[rev-vdW-DF2//r2SCAN+rVV10] am-HfO2 with 6.7 F per nm² of surface, ligand transfer F* + AlCl(CH3)2 → CH3* + AlFCl(CH3), which hands CH3 to a top Hf atom (originally bonded to 5 F and 1 O), surface area of 1.19 nm² per cell (remark: not checked against measurements; one patch of a glass that a learned potential made; the surface is metastable, as it has a lower form): energy of the most strongly bound state found (relative to the separated reactants) = -1.74 eV, reaction energy (from the most strongly bound state found to the separated products) = 2.08 eV